First-principles data

* Cd2Zn2Te3Se (space group C2): HSEsol static dielectric constant 10
* TiSn2O6 (space group P4_2/mnm): HSE06 static dielectric constant 23